crystal  system  method  min. nonbonded d(O···Cl), O in adsorbate, Cl in surface [Å]  largest change in C-O bond length on adsorption [Å]
CO adsorbed on Cl-terminated Si(111), with one Cl on each top Si atom  molecular adsorption, coverage 0.87 nm⁻²  r²SCAN+rVV10  3.49  0.000